DFT results

Within ωB97M-V/SMD//B3LYP-D4, Zn–Te bond cleavage in Zn(OH)(H₂O)₂-TeH (a cluster model of ZnTe) by HF in aqueous solution (3 additional explicit water molecules, 1 M etchant, pathway in which the metal first binds the incoming group) (remark: this method missed its lab check; a structure keeps a stray imaginary mode; the metal has fewer neighbors than in many solids, so may react far more easily than its film; the metal may hold too few waters; ωB97M-V's barriers on metals are below measured ones) is found to have a gas-phase electronic contribution to the activation free energy at 25 °C of 71.2 kJ mol⁻¹, an implicit solvation contribution to the free energy barrier at 25 °C of -25.9 kJ mol⁻¹, a ZPE contribution to ΔG‡ at 25 °C of -1.8 kJ mol⁻¹, a thermal enthalpy term in the activation free energy at 25 °C of -0.3 kJ mol⁻¹ and an entropic contribution (−TΔS‡) to the Gibbs free energy of activation at 25 °C of 0.8 kJ mol⁻¹.